| formula | symmetry | case | method | remark | result |
|---|---|---|---|---|---|
| Cr2ZrS4 | C2/m | - | HSE06 hybrid DFT | - | electronic density of states near the Fermi level (within about 0.2 eV) 0.257 states/eV per atom; spin polarization around the Fermi energy 35.11 %; highest spin moment of any atom 3.001 μ_B |
| La2IrPd | P21/m, #11 | - | N12 | - | electronic density of states near the Fermi level (within about 0.2 eV) 0.602 states/eV per atom |
| SrPdAuSn2 | P4/nmm | (100) surface, 7.0 Å film | HSE06 hybrid DFT | - | electronic density of states near the Fermi level (within about 0.2 eV) 0.381 states/eV per atom |
| VNiGe | P21/m | (010) surface, 8.1 Å film | HSEsol+SOC | - | electronic density of states near the Fermi level (within about 0.2 eV) 0.517 states/eV per atom |
| Cu5GaAl2 | I4/mmm, #139 | (100) face, 6.3 Å thick layer | r2SCAN meta-GGA | doubtful | electronic density of states near the Fermi level (within about 0.2 eV) 0.333 states/eV per atom |
| Y3RuAl3Sn2 | P-62m, #189 | (10-10) face, 6.2 Å thick layer | r2SCAN+SOC | - | electronic density of states near the Fermi level (within about 0.2 eV) 0.780 states/eV per atom |
| In4SnTe5 | I4/mmm, #139 | - | mBEEF | - | electronic density of states near the Fermi level (within about 0.2 eV) 0.486 states/eV per atom |
| Ta3Mo | - | thin (100)-oriented layer, approx. thickness: 9 Å, orientation: {110} (parent cubic basis), substitution: V for outermost Mo | DFT (PBEsol) | - | electronic density of states near the Fermi level (within about 0.2 eV) 1.235 states/eV per atom |
| Y2ZrRh3 | P-3m1 | (10-10) surface, 8.2 Å film | DFT (PBEsol) | - | electronic density of states near the Fermi level (within about 0.2 eV) 0.554 states/eV per atom |
| CuAl3 | R-3m, #166 | (11-20) face, 7.0 Å thick layer | DFT-LDA | - | electronic density of states near the Fermi level (within about 0.2 eV) 0.362 states/eV per atom |
| Mo2ReSSe5 | Cm, #8 | - | optB88-vdW | - | electronic density of states near the Fermi level (within about 0.2 eV) 0.533 states/eV per atom |
| MgHfPtZn | F-43m, #216 | (110) face, 9.1 Å thick layer | DFT (PBEsol) | - | electronic density of states near the Fermi level (within about 0.2 eV) 0.608 states/eV per atom |
| CaMgNi2In4 | Amm2, #38 | (010) face, 6.3 Å thick layer | DFT (PBEsol) | - | electronic density of states near the Fermi level (within about 0.2 eV) 0.601 states/eV per atom |
| Hf2PSe | R3m, #160 | - | vdW-DF3-opt2 | - | electronic density of states near the Fermi level (within about 0.2 eV) 0.600 states/eV per atom; Fermi-surface average of vF 4.684 10⁵ m/s |
| La3Cu | Imm2 | (100) surface, 3.6 Å film | r2SCAN+SOC | - | electronic density of states near the Fermi level (within about 0.2 eV) 1.306 states/eV per atom |
| ZrMo4 | - | thin (100)-oriented layer, approx. thickness: 7 Å, orientation: {210} (parent cubic basis), substitution: W for outermost Mo | HSE06 hybrid DFT | - | electronic density of states near the Fermi level (within about 0.2 eV) 0.609 states/eV per atom |
| Y2Ga2Se | R-3m, #166 | - | r2SCAN-L | - | electronic density of states near the Fermi level (within about 0.2 eV) 0.228 states/eV per atom |
| CaAg3In | I4mm, #107 | (100) face, 4.1 Å thick layer | rev-vdW-DF2 | doubtful | electronic density of states near the Fermi level (within about 0.2 eV) 0.446 states/eV per atom |
| Ag8In3 | C2/m, #12 | (100) face, 9.0 Å thick layer | DFT (PBEsol) | doubtful | electronic density of states near the Fermi level (within about 0.2 eV) 0.414 states/eV per atom |
| YAl | - | thin (001)-oriented layer, roughly 11 angstroms thick | r2SCAN meta-GGA | - | electronic density of states near the Fermi level (within about 0.2 eV) 0.758 states/eV per atom |
| HfVS2Te2 | P2/m, #10 | nanosheet, 2 monolayers | r2SCAN meta-GGA | - | electronic density of states near the Fermi level (within about 0.2 eV) 0.420 states/eV per atom; spin polarization around the Fermi energy 65.25 %; highest spin moment of any atom 1.500 μ_B |
| Ti4InGa | C2/m, #12 | (100) face, 13.5 Å thick layer | r2SCAN meta-GGA | - | electronic density of states near the Fermi level (within about 0.2 eV) 1.191 states/eV per atom |
| MgNi2P2 | I4/mmm, #139 | - | DFT (PBEsol) | - | electronic density of states near the Fermi level (within about 0.2 eV) 0.414 states/eV per atom; Voigt–Reuss–Hill shear modulus 44.27 GPa; Young's modulus (Voigt–Reuss–Hill average) 120.7 GPa; stiffness matrix element C11 226.8 GPa; stiffness matrix element C12 77.14 GPa; stiffness matrix element C13 116.6 GPa |
| Sc4Pd2CuIn | R-3m, #166 | (10-10) face, 4.1 Å thick layer | DFT (PBEsol) | - | electronic density of states near the Fermi level (within about 0.2 eV) 1.117 states/eV per atom |
| Ag2V2TiS6 | C2/m, #12 | (010) face, 9.9 Å thick layer | r2SCAN meta-GGA | - | electronic density of states near the Fermi level (within about 0.2 eV) 0.380 states/eV per atom |
| SrPd2InSn | P4/nmm | (100) surface, 9.3 Å film | vdW-DF-C09 | - | electronic density of states near the Fermi level (within about 0.2 eV) 0.580 states/eV per atom |
| Ti5In4Ga | P4/mmm, #123 | (110) face, 6.2 Å thick layer | r2SCAN+D3(BJ)-ATM | - | electronic density of states near the Fermi level (within about 0.2 eV) 1.254 states/eV per atom |
| Sr3YZn4 | P4/mmm | (110) surface, 5.3 Å film | r2SCAN meta-GGA | doubtful | electronic density of states near the Fermi level (within about 0.2 eV) 0.708 states/eV per atom |
| MgRh4Ge6 | I-42m, #121 | (001) face, 13.6 Å thick layer | r2SCAN+SOC | - | electronic density of states near the Fermi level (within about 0.2 eV) 0.323 states/eV per atom |
| W5Ag2 | C2/m, #12 | (110) face, 13.1 Å thick layer | HSE06 hybrid DFT | - | electronic density of states near the Fermi level (within about 0.2 eV) 0.515 states/eV per atom |
| Hf2Ni4ZnIn | - | thin (10-10)-oriented layer, about 7 Å thick, with platinum in place of the outermost nickel | r2SCAN meta-GGA | - | electronic density of states near the Fermi level (within about 0.2 eV) 0.691 states/eV per atom |
| YRuZn2 | I4/mmm, #139 | - | r2SCAN meta-GGA | - | electronic density of states near the Fermi level (within about 0.2 eV) 0.348 states/eV per atom; Fermi-surface average of vF 6.455 10⁵ m/s |